With LAK on r²SCAN geometries, we obtain for SiGe (F-43m) with V on 3.12% of the Si sites (7.3×10²⁰ cm⁻³) (ordered alloy, periodic array of neutral dopants, at the undoped r2SCAN lattice, no spin-orbit coupling) (remark: not checked against measurements) a shift of the valence band maximum on doping, referenced to the host atomic cores of -0.044 eV, a VBM spectral weight of 89 %, a proportion of the VBM wavefunction residing on V of 12 %, a valence band edge spin splitting (minority minus majority) of 0.145 eV, an EC(doped) − EC(undoped) with the host cores aligned of 0.039 eV and a spectral weight retained by the conduction band edge of 80 %.

Calculations on 4H-SiC:V (P63mc, 1.56% of Si sites, [V] = 7.6×10²⁰ cm⁻³) (ordered array of neutral impurities on quasi-cubic (k) sites, 4 nearest-neighbor C, pure host's r2SCAN lattice, local symmetry C1h, spin-orbit coupling neglected) with r2SCAN meta-GGA (remark: not checked against measurements; another form is close in energy, and other methods may prefer it) yield a shift of the valence band maximum on doping, referenced to the host atomic cores of -0.049 eV, a VBM spectral weight of 95 %, a proportion of the VBM wavefunction residing on V of 1.0 %, a valence band edge spin splitting (minority minus majority) of 0.003 eV, an EC(doped) − EC(undoped) with the host cores aligned of -0.048 eV and a spectral weight retained by the conduction band edge of 62 %.

Calculations on titanium-doped Ga2O3 in the α (R-3c) phase (Ti on 3.12% of Ga sites, 1.3×10²¹ Ti atoms per cm³) (q = 0 dopants in a periodic supercell, undoped-host r2SCAN lattice parameters, 1 site symmetry, scalar-relativistic) with TASK on r²SCAN geometries (remark: not checked against measurements; another form is close in energy, and other methods may prefer it) yield a shift of the valence band maximum on doping, referenced to the host atomic cores of -0.015 eV, a VBM spectral weight of 97 %, a proportion of the VBM wavefunction residing on Ti of 0.2 %, a valence band edge spin splitting (minority minus majority) of -0.001 eV, an EC(doped) − EC(undoped) with the host cores aligned of 0.104 eV and a spectral weight retained by the conduction band edge of 97 %.

Calculations on InGaZnO4 (space group R3m) doped with 1.4×10²¹ cm⁻³ Lu on 11.1% of the Ga sites (Ga and Zn on separate crystal planes, periodically arranged neutral dopants, cell fixed to the undoped r2SCAN one, spin-orbit interaction omitted) with r2SCAN meta-GGA (remark: not checked against measurements) yield a shift of the valence band maximum on doping, referenced to the host atomic cores of 0.011 eV, a VBM spectral weight of 98 %, a proportion of the VBM wavefunction residing on Lu of 0.3 %, an EC(doped) − EC(undoped) with the host cores aligned of 0.114 eV, a spectral weight retained by the conduction band edge of 96 % and a Lu character of the CBM of 1.5 %.

With r2SCAN meta-GGA, we obtain for Ge-substituted InN (P63mc, In-site dopant fraction 1.39%, dopant density 4.5×10²⁰ cm⁻³) (periodic charge-neutral doping, pristine r2SCAN lattice constants, SOC not included) (remark: not checked against measurements) a shift of the valence band maximum on doping, referenced to the host atomic cores of -0.022 eV, a VBM spectral weight of 98 % and a proportion of the VBM wavefunction residing on Ge of 0.1 %.

With r2SCAN meta-GGA, we obtain for SiGe:N (F-43m, N_N = 2.2×10²⁰ cm⁻³, 0.926% of Ge sites) (chemically ordered alloy, ordered neutral dopants, lattice constants fixed at pristine r2SCAN values, dopant site symmetry 3m, SOC neglected) (remark: not checked against measurements) a shift of the valence band maximum on doping, referenced to the host atomic cores of -0.014 eV, a VBM spectral weight of 95 %, a proportion of the VBM wavefunction residing on N of 0.5 %, a valence band edge spin splitting (minority minus majority) of -0.011 eV, an EC(doped) − EC(undoped) with the host cores aligned of -0.013 eV and a spectral weight retained by the conduction band edge of 73 %.

With LAK on r²SCAN geometries, we obtain for ZnSe:Br (F-43m, N_Br = 6.9×10²⁰ cm⁻³, 3.12% of Se sites) (periodic charge-neutral doping, pristine r2SCAN lattice constants, SOC not included) (remark: not checked against measurements) a shift of the valence band maximum on doping, referenced to the host atomic cores of -0.063 eV, a VBM spectral weight of 97 %, a proportion of the VBM wavefunction residing on Br of 0.8 %, an EC(doped) − EC(undoped) with the host cores aligned of -0.071 eV, a spectral weight retained by the conduction band edge of 99 % and a Br character of the CBM of 1.2 %.

With LAK on r²SCAN geometries, we obtain for cubic BN (F-43m) with S on 1.56% of the N sites (1.3×10²¹ cm⁻³) (periodic array of neutral dopants, at the undoped r2SCAN lattice, no spin-orbit coupling) (remark: not checked against measurements) a shift of the valence band maximum on doping, referenced to the host atomic cores of 0.004 eV, a VBM spectral weight of 99 %, a proportion of the VBM wavefunction residing on S of 1.9 %, an EC(doped) − EC(undoped) with the host cores aligned of -0.165 eV, a spectral weight retained by the conduction band edge of 98 % and a S character of the CBM of 5.1 %.

With TASK on r²SCAN geometries, we obtain for Si3Ge (space group P-4m2) in which S replaces 2.08% of the Si atoms (7.5×10²⁰ cm⁻³) (long-range-ordered alloy, q = 0 dopant with periodic images, nearest neighbors 2 Si and 2 Ge, r2SCAN lattice of the undoped host, site point group mm2, no SOC) (remark: not checked against measurements; another form is close in energy, and other methods may prefer it; its carriers are neither clearly free nor bound) a shift of the valence band maximum on doping, referenced to the host atomic cores of -0.117 eV, a VBM spectral weight of 94 %, a proportion of the VBM wavefunction residing on S of 2.1 %, an EC(doped) − EC(undoped) with the host cores aligned of -0.093 eV, a spectral weight retained by the conduction band edge of 92 % and a S character of the CBM of 3.4 %.

With LAK on r²SCAN geometries, we obtain for CdTe:Al (F-43m, N_Al = 4.5×10²⁰ cm⁻³, 3.12% of Cd sites) (periodically repeated neutral impurity, at the pure host's r2SCAN+rVV10 lattice constants, SOC not included) (remark: not checked against measurements) a shift of the valence band maximum on doping, referenced to the host atomic cores of -0.056 eV, a VBM spectral weight of 97 %, a proportion of the VBM wavefunction residing on Al of 0.1 %, an EC(doped) − EC(undoped) with the host cores aligned of -0.080 eV, a spectral weight retained by the conduction band edge of 97 % and an Al character of the CBM of 2.4 %.

With LAK on r²SCAN geometries, we obtain for InAlP2 (space group P-4m2) in which Be replaces 3.12% of the In atoms (3.4×10²⁰ cm⁻³) (ordered alloy supercell, periodic charge-neutral doping, pristine r2SCAN lattice constants, SOC not included) (remark: not checked against measurements) a shift of the valence band maximum on doping, referenced to the host atomic cores of 0.031 eV, a VBM spectral weight of 98 %, a proportion of the VBM wavefunction residing on Be of 0.4 %, an EC(doped) − EC(undoped) with the host cores aligned of 0.032 eV, a spectral weight retained by the conduction band edge of 99 % and a Be character of the CBM of 0.5 %.

Calculations on InAlP2 (space group P-4m2) in which Sn replaces 6.25% of the Al atoms (6.8×10²⁰ cm⁻³) (ordered alloy supercell, periodic charge-neutral doping, pristine r2SCAN lattice constants, SOC not included) with LAK on r²SCAN geometries (remark: not checked against measurements) yield a shift of the valence band maximum on doping, referenced to the host atomic cores of -0.022 eV, a VBM spectral weight of 99 %, a proportion of the VBM wavefunction residing on Sn of 0.5 %, a valence band edge spin splitting (minority minus majority) of 0.016 eV, an EC(doped) − EC(undoped) with the host cores aligned of -0.032 eV and a spectral weight retained by the conduction band edge of 99 %.